Calculated properties

GeHf5N8 in I-4, -1.5% biaxial strain in the (001) plane by PBE → relative change in the (001) interplanar spacing 3.002 %
CuAlSiSe4 in I-4, -3% biaxial strain in the (001) plane by PBE → relative change in the (001) interplanar spacing 2.691 %
calcium copper iron oxide Ca2CuFeO4 in P4/mmm, under biaxial strain of +3.6% in the (001) plane by PBEsol → relative change in the (001) interplanar spacing -1.439 %
titanium niobium nitride TiNbN2 in P4/mmm, under biaxial strain of -0.8% in the (001) plane by PBEsol → relative change in the (001) interplanar spacing 0.383 %
sodium mercury oxide Na2HgO2 in I4/mmm, under biaxial strain of +1.6% in the (001) plane by PBE → relative change in the (001) interplanar spacing -0.403 %
D1a MoNi4, under biaxial strain of +1.5% in the (001) plane by PBE → relative change in the (001) interplanar spacing -1.879 %
strontium silicide Sr5Si3 in I4/mcm, under biaxial strain of +0.5% in the (001) plane by PBEsol → relative change in the (001) interplanar spacing -0.434 %
pre-perovskite PbTiO3 in I4/m, under biaxial strain of +1% in the (001) plane by PBEsol → relative change in the (001) interplanar spacing -0.493 %
RuNiAl2 in P4/mmm, +1% biaxial strain in the (001) plane by PBEsol → relative change in the (001) interplanar spacing -0.726 %
L10 TiGa, under biaxial strain of -2.4% in the (001) plane by PBEsol (remark: doubtful) → relative change in the (001) interplanar spacing 2.372 %
Ru-Rh-Co-Al compound RuRh2CoAl4 in P4mm, under biaxial strain of -0.75% in the (001) plane by PBEsol → relative change in the (001) interplanar spacing 0.574 %
Sr2TiRuO6 in P4/mmm, +1.5% biaxial strain in the (001) plane by PBE → relative change in the (001) interplanar spacing -0.790 %
Na4Ag4SeSTe2 in I4mm, +2.4% biaxial strain in the (001) plane by r2SCAN → relative change in the (001) interplanar spacing -2.083 %
lanthanum manganese germanide LaMn2Ge2 in I4/mmm, under biaxial strain of -3% in the (001) plane by PBE → relative change in the (001) interplanar spacing 3.789 %
Be-V compound Be12V in I4/mmm, under biaxial strain of +1% in the (001) plane by PBEsol → relative change in the (001) interplanar spacing -0.242 %
Pb2HfTiO6 in I4/m, +0.8% biaxial strain in the (001) plane by PBEsol → relative change in the (001) interplanar spacing -0.592 %